DFT results

With r2SCAN meta-GGA, we obtain for Tl4TiO4 (I-4) a calculated energy band gap of 2.02 eV.
With r²SCAN+rVV10, we obtain for YMoSbO7 (P212121) a mean atomic volume of 13.1 Å³/atom.
With r²SCAN+U, we obtain for Ba₂ZrMoO₆ (P4/mmm, no. 123) a density of 6.52 g/cm3, an energy relative to competing phases of 17 meV per atom and an electronic density of states at the Fermi level N(EF) of 0.08 per eV per atom.
With r2SCAN meta-GGA, we obtain for NaCrTe₂(011̄2) surface (P3̄m1, no. 164) a VBM depth below vacuum of 4.37 eV.